Formula & Symmetry & Theory & Remark & Bulk modulus B0 [GPa] \\
\hline
AlMo3 & Fm-3m & DFT (PBEsol) & - & 232 \\
Sb2S2Se & R-3m & DFT-LDA & doubtful: it relaxed to a cell whose proportions differ from the given one's by over 8% & 52 \\
Fe4CoRh & F-43m & r2SCAN meta-GGA & - & 178 \\
Mg2Cd3ZnSe6 & P2/m & SevenNet-0 (machine-learned potential) & - & 31 \\
IrCo4 & C2/m & PET-OMat-S (machine-learned potential) & - & 170 \\
Mn5Ni & P-62m & PET-OMat-S (machine-learned potential) & - & 163 \\
LaYCu2O4 & P-3m1 & SevenNet-l3i5 (machine-learned potential) & - & 107 \\
Y2TeS & R3m & PET-MAD-S 1.6 (machine-learned potential) & - & 73 \\